Computed values

r2SCAN meta-GGA predicts that amorphous Fe65B25Si10 (remark: a learned potential made the glass) has a density ρ of 6.84 g/cm³. HSE06 hybrid DFT gives Y on In's site in amorphous InGaZnO4 (mean over sites) (remark: this method missed its lab check; a learned potential made the glass) a vertical transition level (+1 → 0) relative to the valence band maximum of 2.20 eV and a vertical charge transition level below the CBM, charge +1 to 0 of 0.52 eV. r2SCAN with HSE06's shift gives amorphous IWO (In:W = 88:12) (remark: a learned potential made the glass) a calculated band gap energy by the Tauc method of 2.833 eV and a refractive index at 633 nm of 2.114. r2SCAN+rVV10 gives amorphous Li₁₃.₃O₆₀Ge₂₆.₇ (remark: a learned potential made the glass) a mean Z*_Ge of 3.31 e, a mean Z*_Li of 1.10 e and a mean Z*_O of -1.71 e. r2SCAN+rVV10 predicts that amorphous Se-In-Sb (15 at.% In and 5 at.% Sb, balance Se) (remark: a learned potential made the glass; this method failed its lab check; its conductivities tend to be low) has an Allen–Feldman (AF) thermal conductivity at T = 300 K of 0.154 W/(m K) and a thermal diffusivity at 300 K of 0.114 mm²/s. r2SCAN meta-GGA predicts that amorphous zinc magnesium hafnium indium oxide (Mg/(Zn+Mg+Hf+In) = 0.28, Hf/(Zn+Mg+Hf+In) = 0.21, In/(Zn+Mg+Hf+In) = 0.05) (remark: a learned potential made the glass) has an ε(0) of 13.805. r2SCAN+rVV10 predicts that amorphous Ge17Se74Te9 (remark: a learned potential made the glass; this method failed its lab check; its conductivities tend to be low) has an Allen-Feldman thermal conductivity at 600 K of 0.130 W/(m K). r2SCAN+rVV10 predicts that amorphous ZrLaON (31.8 at.% Zr, 7 at.% La, 35.5 at.% O and 25.7 at.% N) (remark: a learned potential made the glass) has a k_min(300 K) in the Cahill-Pohl model of 0.98 W/(m K), a Cahill–Pohl κ_min(T → ∞) of 1.1 W/(m K), a longitudinal speed of sound of 5.71 km/s and a transverse sound velocity vt of 2.97 km/s. r2SCAN+rVV10 gives amorphous Zn53Sn28Ga19 oxide (remark: a learned potential made the glass) a density ρ of 5.802 g/cm³, an E of 104.533 GPa, a cation coordination number (mean) of 4.749, an average nearest-neighbor bond length of 1.996 Å and a formation energy E_f of -1.711 eV per atom. r2SCAN+rVV10 predicts that amorphous tantalum lanthanum hafnium oxide (La/(Ta+La+Hf) = 0.34, Hf/(Ta+La+Hf) = 0.31) (remark: a learned potential made the glass; this method failed its lab check; its conductivities tend to be low) has an Allen-Feldman thermal conductivity at 600 K of 0.814 W/(m K). r2SCAN+rVV10 gives amorphous Si71Li29 oxide (remark: a learned potential made the glass; this method failed its lab check; its conductivities tend to be low) an Allen-Feldman thermal conductivity at 600 K of 1.22 W/(m K). HSE06 hybrid DFT predicts that interstitial Ca in amorphous Si2N2O (mean over sites) (remark: this method failed its lab check in oxides; a learned potential made the glass; only 3 of 6 sites gave a value) has a U_eff (q = +1) of -0.04 eV. r2SCAN+rVV10 gives amorphous Ti-Zr-O (cation ratio Ti:Zr = 80:20) (remark: a learned potential made the glass) an electronic dielectric constant of 5.42 and a static permittivity εs of 30.7. r2SCAN+rVV10 gives amorphous Ta60Zr32Si8 oxide (remark: a learned potential made the glass) an electronic dielectric constant of 4.23 and a static permittivity εs of 19.1. r2SCAN+rVV10 gives amorphous silicon aluminum zirconium oxide (Al/(Si+Al+Zr) = 0.19, Zr/(Si+Al+Zr) = 0.13) (remark: a learned potential made the glass; the cells have voids) an electronic dielectric constant of 2.45 and a static permittivity εs of 5.81. r2SCAN+rVV10 predicts that amorphous silicon yttrium calcium oxide (Y/(Si+Y+Ca) = 0.36, Ca/(Si+Y+Ca) = 0.09) (remark: a learned potential made the glass) has an electronic dielectric constant of 2.92 and a static permittivity εs of 9.49. HSE06 hybrid DFT gives Ir on Zr's site in amorphous ZrO2 (mean over sites) (remark: this method missed its lab check; a learned potential made the glass) a vertical transition level (-1 → 0) relative to the valence band maximum of 1.39 eV, a vertical charge transition level below the CBM, charge -1 to 0 of 3.82 eV, a vertical transition level (-2 → -1) relative to the valence band maximum of 2.03 eV, a vertical charge transition level below the CBM, charge -2 to -1 of 3.18 eV, a vertical transition level (-2 → -3) relative to the valence band maximum of 4.76 eV and a vertical charge transition level below the CBM, charge -2 to -3 of 0.44 eV. r2SCAN+rVV10 predicts that amorphous silicon lanthanum oxide (La/(Si+La) = 0.38) (remark: a learned potential made the glass) has a k_min(300 K) in the Cahill-Pohl model of 0.88 W/(m K), a Cahill–Pohl κ_min(T → ∞) of 0.98 W/(m K), a longitudinal speed of sound of 4.97 km/s and a transverse sound velocity vt of 2.65 km/s. HSE06 hybrid DFT gives electrons trapped by the film itself in amorphous LaHfO (atomic ratio La:Hf:O = 18.2:18.2:63.6) (remark: this method failed its lab check; a learned potential made the glass) a site-to-site standard deviation of the ε(0/-1) transition level relative to the valence band maximum of 0.20 eV, a site-to-site standard deviation of the ε(-1/-2) transition level relative to the valence band maximum of 0.21 eV and a site-to-site standard deviation of the ε(0/-2) transition level relative to the valence band maximum of 0.20 eV. r2SCAN+rVV10 predicts that amorphous SiSrON (33.6 at.% Si, 7.9 at.% Sr, 25.8 at.% O and 32.8 at.% N) (remark: a learned potential made the glass; this method failed its lab check; its conductivities tend to be low) has an Allen–Feldman (AF) thermal conductivity at T = 300 K of 0.890 W/(m K) and a thermal diffusivity at 300 K of 0.465 mm²/s. r2SCAN meta-GGA predicts that a bromine substitutional on oxygen in amorphous HfO (atomic ratio Hf:O = 33.3:66.7) (site-averaged, EF at the VBM, chemical potentials from solid Br₂ and O₂ molecules) (remark: the same calculation in HSE06 failed its lab check; a learned potential made the glass) has a defect formation energy E_f in the +1 charge state of 2.19 eV, a defect formation energy E_f in the 0 charge state of 5.93 eV and a defect formation energy E_f in the -1 charge state of 9.70 eV. r2SCAN+rVV10 gives amorphous Si26Ge5Se56S13 (remark: a learned potential made the glass) a harmonic heat capacity at 100 K of 0.233 J g⁻¹ K⁻¹, a harmonic heat capacity at 150 K of 0.292 J g⁻¹ K⁻¹, a harmonic heat capacity at 200 K of 0.331 J g⁻¹ K⁻¹, a harmonic heat capacity at 250 K of 0.356 J g⁻¹ K⁻¹, a harmonic heat capacity at 300 K of 0.372 J g⁻¹ K⁻¹ and a harmonic heat capacity at 400 K of 0.391 J g⁻¹ K⁻¹. HSE06 hybrid DFT predicts that S on Si's site in amorphous Si3N4 (remark: this method missed its lab check in oxides; a learned potential made the glass) has a spread (1σ) across sites of the vertical defect level above Ev for charge +1 to 0 of 0.55 eV and a spread (1σ) across sites of the vertical defect level above Ev for charge -1 to 0 of 0.18 eV. r2SCAN+rVV10 predicts that amorphous AlSiON (39.1 at.% Al, 5.3 at.% Si, 27.8 at.% O and 27.8 at.% N) (remark: a learned potential made the glass) has a k_min(300 K) in the Cahill-Pohl model of 1.5 W/(m K), a Cahill–Pohl κ_min(T → ∞) of 2.2 W/(m K), a longitudinal speed of sound of 8.98 km/s and a transverse sound velocity vt of 5.13 km/s.